Calculated properties

PBEsol predicts that Na₅TiNb₃O₁₂ (space group P3, no. 143) has a volume of 12 Å³/atom.
HSE06 gives ordered GaBr₁.₅Cl₀.₅ (space group Cm, no. 8) a calculated least direct gap of 3.75 eV.